| Compound | Space group | Case | Theory | Remark | Result |
|---|---|---|---|---|---|
| Ga1 P1 | - | Mg_Ga–O_P pair, charge -1, spin 1/2, about Cs symmetry, nucleus: Mg with 1 O at 2.00 Å and 3 P at 2.53 to 2.54 Å, part of the defect, 3.41 Å from the atom with the most spin | hybrid DFT (HSE06) | the isotropic part lacks core polarization | ²⁵Mg A-tensor eigenvalue closest to zero -1.83 MHz; intermediate-magnitude principal value of the ²⁵Mg hyperfine tensor -1.90 MHz; magnesium-25 hyperfine interaction along the principal axis of strongest coupling -3.12 MHz |
| a-InZnO (In:Zn = 1:3) | - | Zn atom (bonded to 4 O; 3.79 Å from the defect) (the lower in shift of 2 such) at an O vacancy with one H 3.4 Å away (charge -1; as H on metal; the missing O was bonded to 4 Zn; the metals nearest to the vacant site are In at 1.8 Å, Zn at 1.9 Å, Zn at 1.9 Å, Zn at 2.7 Å and Zn at 3.1 Å) | DFT (r2SCAN) | not checked against measurements; a learned potential made the glass; it may ionize in a larger cell; metals trap two of the electrons, and in HSE06 such forms are almost never as stable as charge +1; without the cell's charged background, about 0.2 eV higher per unit of positive charge; with the core hole its sign may differ | Zn 1s binding energy shift without final-state effects, relative to the Zn average in the defect-free film -0.13 eV; initial-state ΔBE(Zn 1s) vs. the same atom without the defect 0.00 eV |
| Rh(111)-supported Sn4 cluster | - | not reacted with the substrate | r2SCAN+rVV10 | this method missed its lab check; the program warned about an electronic state; the slab's magnetism may be an artefact | heaped or upright minus flat-lying energy difference 1.95 eV |
| unsupported 6-cation-layer (111) slab cleaved from ferroelectric o-Hf0.5Zr0.5O2 (Pca21) | - | polar axis c, Hf and Zr in alternate planes, with 1 × (OH⁻ added on the positive face and H⁺ added on the negative face), doped with 2 N for O and 1 O vacancy per 45 Å² cell, dopants in the outermost cation layer at the polarization's negative face | r2SCAN+rVV10 | this method missed its lab check; includes a lasting rearrangement of the host | dopant segregation energy with respect to the film centre (negative if favourable) -0.774 eV per N |
| Zn2SiO4 glass | - | reaction Zn-O + CH3OH → Zn-OCH3 + H-O of one molecule with one Zn-O bond, for cleavage of one typical Zn–O bond of length 2.01 Å, Zn center bound to 4 O, departing O bound to 1 Si and 3 Zn, angles at O of 95°, 123° and 135° to the bond | PBE0-D3(BJ) on r2SCAN+rVV10 geometries | a learned potential made the glass | calculated zone-center band gap of the bare supercell before adding the molecule 4.85 eV; calculated Γ-point band gap of the supercell in the pre-reaction complex 4.70 eV; calculated E_LUMO − E_HOMO at Γ for the TS cell 4.80 eV; calculated zone-centre energy gap of the cell at the product geometry 4.84 eV |
| metal-ferroelectric-metal stack of (001)-oriented P4mm PbZr0.5Ti0.5O3 and Cu(001) electrodes at zero bias | - | 16 cation planes thick, ending in (Zr,Ti)O2 below and PbO above, ordered alloy, fcc Cu strained to fit the film, single domain, polarized toward the top interface | PBEsol on r2SCAN+rVV10 geometries | the same calculation in HSE06 missed its lab check | n-type Schottky barrier with polarisation pointing away from the interface 1.20 eV; n-type SBH (polarization into the interface) 0.76 eV; E_F − E_V at the interface that the polarisation points away from 1.20 eV; hole barrier height for polarization directed toward the interface 1.63 eV |
| wurtzite ZnO | P63mc | Ru on Zn's site, net spin 0 μB at charge +2 and 1 μB at charge +1, in a metastable form at charge +1 | hybrid DFT (HSE06) | - | total mass-weighted distortion ΔQ (+2/+1) 2.73 amu^½ Å; max. atomic displacement, +2/+1 0.23 Å |
| (101) surface of α-cristobalite SiO2 with 4.9 Q³ silanols per nm² | - | reaction O-H* + BCl3 + H2O → O-BCl2* + HCl + H2O (first ligand exchange), 1.63 nm² surface cell | transition-state theory on r2SCAN+rVV10 | this method missed its lab check on barriers; the products lie above the transition state | log₁₀ of the barrier-crossing rate constant (s⁻¹) from an intermediate at 100 °C 7.7; log₁₀ of the barrier-crossing rate constant (s⁻¹) from an intermediate at 200 °C 9.0; log₁₀ of the barrier-crossing rate constant (s⁻¹) from an intermediate at 300 °C 9.9; log₁₀ of the barrier-crossing rate constant (s⁻¹) from an intermediate at 400 °C 10.6 |
| gaseous ScPhCl2 | - | name: dichloro(phenyl)scandium | G0W0@ωB97X-D3(BJ)//ωB97X-D3(BJ) | not checked against measurements | vertical ionization energy from occupied level 13 (counted from the HOMO, degenerate levels as one) 16.1 eV; vertical ionization energy from occupied level 14 (counted from the HOMO, degenerate levels as one) 17.7 eV; vertical ionization energy from occupied level 15 (counted from the HOMO, degenerate levels as one) 19.8 eV; vertical ionization energy from occupied level 16 (counted from the HOMO, degenerate levels as one) 20.3 eV; vertical ionization energy from occupied level 17 (counted from the HOMO, degenerate levels as one) 23.8 eV; vertical ionization energy from occupied level 18 (counted from the HOMO, degenerate levels as one) 24.0 eV |
| B1 N1 | F-43m | Mn_i defect | G0W0 from r2SCAN + r2SCAN relaxation energies | a lower state may be missing; less sure for a partly filled d or f shell; an unsure finite-size correction; the host's gap may be too narrow; not converged with the cell's size; not checked against measurements | trap level E_t − E_v (+1/+2) 1.39 eV |
| α-Al2O3 | - | Ga_Al–Y_Al pair, global-minimum configuration found for each charge state | DD-r2SCAN | not checked against measurements | trap level E_t − E_v (-2/0) 8.77 eV; shift per unit pressure of the (0/-2) defect level measured from the valence band edge, E_T − E_V 43 meV/GPa; pressure coefficient of the energy separation from the (0/-2) level up to the CBM 8 meV/GPa |
| B2 Ta1 | P6/mmm | Mn_Ta defect | PBEsol on r2SCAN geometries | not checked against measurements | solution energy of Mn relative to bulk Mn and bulk Ta 1.23 eV |
| CoSi2 | Fm-3m | fluorite-type structure, under a constant hydrostatic tension of 2 GPa, in shear on (001) along [110], other stresses relaxed, stress and strain counted from the hydrostatic state | DFT (r2SCAN) | the structure may change to another form before the highest stress; past the first instability in r2SCAN | τ_true at shear strain γ = 31.5% 25.9 GPa; τ_true at shear strain γ = 35% 27.7 GPa; τ_true at shear strain γ = 38.5% 28.3 GPa; τ_true at shear strain γ = 40.2% 28.0 GPa; τ_true at shear strain γ = 42% 16.9 GPa |
| hydrogen-covered Si(001) with a (2×1) reconstruction | - | neutral Sb atom on Si's site, 2.36 nm² surface cell | r2SCAN+rVV10 | its k-points omit Γ, so the gap may be too wide | slab HOMO level with Sb in the first subsurface atomic layer, relative to vacuum -3.67 eV; E_LUMO − E_vac of the slab with Sb in atomic layer 2 -3.57 eV; highest occupied level of the slab (with Sb in the top atomic layer, without that site's H, relative to vacuum) -5.05 eV; lowest unoccupied level of the slab (with Sb in the top atomic layer, without that site's H, relative to vacuum) -3.68 eV |
| A-La2O3 | - | N_O–Si_La pair, charge +2, at a 4-fold site of O, C1 symmetry, atom: the defect's Si, with 3 O and 1 N as neighbours | DFT (r2SCAN) | - | on-site force constant along the stiffest axis (all other atoms fixed) 42.7 eV/Å²; on-site IFC (intermediate axis, other atoms fixed) 35.9 eV/Å²; on-site IFC (softest axis, other atoms fixed) 31.8 eV/Å² |
| 3C-SiC | - | Na_C defect, +2 charge state, spin 1/2, Na relaxed off-center | DFT (r2SCAN) | rough, as an atom is too loosely held to be harmonic | on-site spring constant k_min of sodium in the most compliant direction 1.7 eV/Å²; intermediate principal on-site spring constant k_mid of sodium 6.5 eV/Å²; on-site IFC of Na (stiffest axis) 15.5 eV/Å² |
| gaseous Cr(C6H6)(CO)2 | - | name: (benzene)dicarbonylchromium | binary-encounter-Bethe (BEB) theory on Hartree-Fock orbitals with an ωB97M-V threshold | not checked against measurements; a ground state's spin is unsure | maximum of the total ionization cross section σ_ion(E) for electron collisions 20.7 Å²; electron energy at the peak of the ionisation cross section 83 eV |
| the aqueous conversion of [Sr(C3H2O4)(H2O)7] (square antiprismatic, singlet, ligand bound by 1 carboxyl O) to [Sr(C3H2O4)(H2O)6] (capped trigonal prismatic, singlet, ligand bound by 1 carboxyl O) | - | balanced by liquid water; ligand, in any protonation state: malonate | PBE0-D3(BJ)/SMD//B3LYP-D4 with no outer waters | not checked against measurements | ΔG° at 25 °C 2.2 kJ mol⁻¹ |
| reaction Si2H6* → 2 SiH3* on Ru/Si-terminated CsCl-type RuSi(110) precovered with 7.2 Cl per nm² | - | 0.97 nm² surface supercell | harmonic transition-state theory on rev-vdW-DF2 | this method missed its lab check on clean surfaces' barriers; the surface itself rearranges; the layer rearranges into a higher form than its reference, and a lower one may exist | log10 k_f(200 °C) in s⁻¹ 4.9; log10 k_f(300 °C) in s⁻¹ 6.2; log10 k_f(400 °C) in s⁻¹ 7.2; log10(k_rev/s⁻¹) at 300 °C, per site at unit coverages 7.3 |
| rutile TiO2 | P42/mnm | Re on Ti's site | DFT (r2SCAN) | the spin is unsure | number of unpaired electrons in the +3 charge state 0.0; number of unpaired electrons in the +2 charge state 1; number of unpaired electrons in the +1 charge state 2; number of unpaired electrons in the 0 charge state 3; number of unpaired electrons in the -1 charge state 2; on-site magnetic moment of Re in the +2 charge state, integrated over the PAW sphere 0.80 μ_B |
| the reaction SiH3Cl* → SiH2Cl* + H* on Ni-terminated δ-Ni2Si(100) (axes b < a < c) precovered with 5.7 Cl per nm² | - | 1.05 nm² cell | harmonic transition-state theory on r2SCAN+rVV10//rev-vdW-DF2 | the same calculation in rev-vdW-DF2 missed its lab check on clean surfaces' barriers; the barrier may be too high, as the path starts above the reactants' lowest state | log10(k_rev/s⁻¹) at 300 °C, per site at unit coverages 7.3; base-10 logarithm of the reaction probability per incident gas molecule at 300 °C, if not blocked by the layer 0.0 |
| third transition state, F⁻(aq) cleavage of Si-O in SiF3-OSi(OH)3 (cluster model of SiO2) | - | 4 further explicit waters, etchant at 1 mol/L, associative path; at this point: 2 H transfers | B3LYP-D4/C-PCM | - | Si–O distance to the leaving group 1.737 Å; unsigned wavenumber of the imaginary mode 790 cm⁻¹ |
| Si | - | In_Si–Cr_i pair, charge +1, spin 2, about Cs symmetry, nucleus: Si with 4 Si at 2.33 to 2.41 Å and 1 Cr at 2.56 Å, 2.56 Å from the atom with the most spin | PBEsol on HSE06 geometries | - | integrated spin magnetization in the atom's Voronoi volume 0.083 electrons |
| a-In–Ga–Zn–O with cation ratio In:Ga:Zn = 4:2:3 | - | O atom (neighbours Ga at 1.87 Å (which has 4 O), Zn at 2.07 Å (5 O), In at 2.12 Å (6 O), In at 2.30 Å (6 O)), non-defective cell, melt-quench realization 6, spectrum broadened by 1 eV, photon energies calibrated using the experimental ZnO peak | LAK with a full core hole on r2SCAN geometries | such values missed their lab check; a learned potential made the glass | O K-edge absorption onset at a cross section of 0.25 Mb 532.26 eV; O K-edge XAS centroid (528–548 eV) 538.48 eV; X-ray absorption peak energy E_p (O K edge, 1st of 4 peaks) 534.3 eV; O K-edge absorption peak energy (2nd of 4 peaks) 536.0 eV; O K-edge photoabsorption peak location (no. 3 of 4) 537.7 eV; 4th peak energy in O K-XANES (of 4 peaks) 545.2 eV |
| a-InGaO (In:Ga = 1:1) | - | Ga atom (bonded to 4 O; 2.35 Å from the defect) at interstitial H (charge -1; as a hydroxyl; nearest metals Ga at 2.3 Å, Ga at 2.6 Å, In at 2.6 Å, Ga at 2.7 Å and In at 2.7 Å) | DFT (r2SCAN) | such values missed their lab check; a learned potential made the glass; metals trap two of the electrons, and in HSE06 such forms are almost never as stable as charge +1; includes a lasting rearrangement of the glass | C_Q(⁷¹Ga) -9.3 MHz; quadrupole asymmetry parameter η 0.48 |
| N2O* → N2* + O* on EtCp-precovered Ir(111) (1.9 EtCp/nm²) | - | 1.61 nm² surface supercell | optB88-vdW//rev-vdW-DF2 | the same calculation in rev-vdW-DF2 missed its lab check on clean surfaces' barriers; no saddle was found on the path; the clean surface's cell may differ in width | coverage-induced shift of the proposed path's energy maximum (vs. clean surface, gas-phase reference) -0.33 eV |
| the reaction MoO2Br2* → MoOBr2* + O* on Mo(321) precovered with 7.2 CO per nm² | - | 1.11 nm² cell | rev-vdW-DF2 | this method missed its lab check on clean surfaces' barriers; the layer rearranges into a higher form than its reference, and a lower one may exist | transition-state energy relative to the gas-phase reactant -3.96 eV; change in apparent activation energy relative to the clean surface, both measured from the gas phase 2.29 eV |
| the reaction HfH(cyclo[CCHCHCHCH])Cp(NH)* → HfH(cyclo[CCHCHCHCH])(Cp)* + NH* on Hf/N-terminated HfN(100) | - | - | rev-vdW-DF2 | this method puts whole depositions too far uphill | reaction energy E_rxn, non-interacting separate adsorbates 1.56 eV |
| the reaction CH3CH(CH3)OH* → CH3CH(CH2)OH* + H* on Ru(0001) precovered with 11.8 F per nm² | - | 1.02 nm² cell | harmonic transition-state theory on RPBE//rev-vdW-DF2 | the barrier may be too high, as the path starts above the reactants' lowest state; any barrier to entering the layer is left out; may be too fast, as any rise to the separated fragments isn't counted | base-10 logarithm of the reaction probability per incident gas molecule at 300 °C, if not blocked by the layer -19.7 |
| a-In–Ga–Zn–O with cation ratio In:Ga:Zn = 3:2:1 | - | Ga atom (bonded to 4 O at 1.84 to 1.91 Å), defect-free, melt-quenched sample 6 | LAK on r2SCAN geometries | such values missed their lab check; a learned potential made the glass | C_Q(⁷¹Ga) 19.0 MHz |
| Si dangling bond (backed by two O and one Si) with added O near the interface of SiO2 on Si(001) (model 2) | - | at a depth of 0.9 Å in amorphous SiO2 from interface 1 | HISS | one site in one model; a nearby site is lower; a lower state of another sort isn't counted; the site was built around H, so may be tight; a lower structure may be missing; the passivant also bonds to other atoms; not checked against measurements | energy released on binding a free O atom, with the defect in charge state 0 both before and after 6.75 eV; energy released on binding a free O atom, with the defect in charge state -1 both before and after 7.13 eV |
| P_Si + H near the 4H-SiC/SiO2 interface (polar faces) | - | distance from interface 1 5.8 Å, within 4H-SiC, (0001) Si-face in contact with SiO2 | hybrid DFT (HSE06) | one site in one model; shallow levels aren't counted; the passivant doesn't stay bonded at the defect | q(E_F = E_VBM), 4H-SiC 2 e; most stable charge state when E_F lies at the CBM of 4H-SiC 0.00 e |